Computed values

fluorinated monoclinic HfO2(001), with 7.6 bridging F per nm², N atom (bonded to 2 C, and to Hf of the surface) of intact adsorbed pyridine, coverage 0.95 per nm² by r2SCAN ΔSCF on r2SCAN+rVV10 geometries (remark: not checked against measurements; one of several forms of this termination; the surface is metastable, as it has a lower form) -> N 1s chemical shift relative to N bonded to 2 C in gas-phase C5H5N 0.99 eV, initial-state part of the N 1s shift (relative to N bonded to 2 C in gaseous pyridine) 2.35 eV, final-state (screening) part of the N 1s shift (relative to N bonded to 2 C in gaseous pyridine) -1.36 eV
w-AlN, H interstitial defect complexed with Ca incorporated on the Al sublattice, charge 0, atom: N with 1 H at 1.02 Å, 3 Al at 1.93 to 1.94 Å and 1 Ca at 2.23 Å, 1.0 Å from the defect by r2SCAN ΔSCF (remark: such values missed their lab check) -> binding-energy shift of the N 1s photoemission peak from its position in the defect-free material 1.31 eV, initial-state term of ΔEB(N 1s) (defective minus perfect crystal) 1.04 eV, core-hole screening component of the nitrogen 1s XPS chemical shift vs. the defect-free crystal 0.27 eV
wurtzite GaN, Zn incorporated on the Ga sublattice complexed with Ge incorporated on the Ga sublattice, charge 0, atom: N with 1 Ge at 1.85 Å, 2 Ga at 1.95 to 1.96 Å and 1 Zn at 2.07 Å, 1.8 Å from the defect by PBEsol ΔSCF on r2SCAN geometries (remark: such values missed their lab check) -> binding-energy shift of the N 1s photoemission peak from its position in the defect-free material 0.12 eV
β-Si3N4(0001) (6.0 NH2/nm², 6.0 NH/nm²), N atom (in Cl5H5HfN3Si2; bonded to H, Si and Hf) of the adsorbed product of the step Hf-N-H* + Si2Cl6 → Hf-N-Si(SiCl3)Cl2* + HCl (earlier: HfCl4 binds at N-H and loses Cl as HCl, then NH3 replaces the grafted group's Cl with NH2, releasing HCl (three times); SiCl3 = trichlorosilyl), surface coverage 0.67 nm⁻² by PBEsol ΔSCF on r2SCAN+rVV10 geometries (remark: not checked against measurements; the product may have lower forms) -> N 1s BE shift from N with 3 bonded H neighbors in NH3 vapor -5.21 eV